Computed values

bare W(110) slab, MoOCl4 adsorbed on a full inhibitor layer of butanethiol (bound by BuSH → C4H9* + S* + ½ H2; 2.7 per nm²), 1.48 nm² supercell; r²SCAN+rVV10 (remark: the inhibitors move aside, over an unknown barrier); shortest Cl–W distance between the molecule and the surface (Cl in the molecule, W in the surface) 2.57 angstrom; height of the precursor's Mo relative to the undisturbed layer's topmost non-H atom -0.2 angstrom; net charge of the adsorbed molecule by Bader charge analysis -1.00 e